Computed values

r²SCAN+rVV10 gives the etch step (*O)SiF3 + HF(g) + NH3(g) → *OH + NH3(g) + SiF4(g) (HF breaking the last Si-O back bond, with NH3 as the proton's relay; once the site has reacted with 1 HF) on a-SiO2 surface at a coverage of 4.1 F nm⁻² (initial d(Si-F) = 1.56, 1.57, 1.57 Å and d(Si-O) = 1.61 Å at the reacting Si, 1.61 Å bond broken, cell area 1.45 nm²) (remark: one patch of a glass that a learned potential made; one site of one small amorphous model; the surface is metastable, as it has a lower form) a dipole moment change Δμz per cell (z pointing out of the surface, after minus before the step, any volatile product removed) of 0.43 e Å.